DFT results

Sulfur at the oxygen position (SO) in InGaZnO4 (IGZO) (P2/m, monoclinic) (Ga and Zn ordered in rows, charge 0, on the O site with 1 Ga at 1.94 Å and 3 In at 2.21 to 2.23 Å, atom: Ga with 4 O at 1.91 to 1.93 Å and 1 S at 2.23 Å, 2.2 Å from the defect) was studied in HSE06 ΔSCF on r2SCAN geometries (remark: such values missed their lab check, which had only other elements), where its Ga 2p XPS chemical shift relative to the defect-free host equals 0.04 eV.